We ran HSE06 hybrid DFT on Na4Mn3TaS8 [R-3m] and found that its calculated band gap E_g is 0.00 eV.
When YPt5Si2 [Immm] is calculated with r2SCAN meta-GGA, the cell volume per atom is 16.5 A^3/atom.
When ScZrRuIn [P4mm] is calculated with r2SCAN meta-GGA, the modulus of rigidity (G) is 63.0 GPa, the modulus of elasticity is 160 GPa, the Poisson's ratio σ is 0.27, the calculated density is 7.49 g cm⁻³, the modulus of hydrostatic compression is 114 GPa and the universal anisotropy index A^U is 0.58.
When Ba6Sb3O2 [I4/mmm] is calculated with r2SCAN+rVV10, the unscreened Drude ħω_p is 1.56 eV, the smallest principal value of unscreened ħω_p is 0.25 eV, the lowest-energy plasmon is 0.98 eV, the width of the transparent region above the plasmon frequency is 0.87 eV, the total solar absorptance of an opaque surface is 76 % and the visible light transmittance of a 10 nm film is 67 %.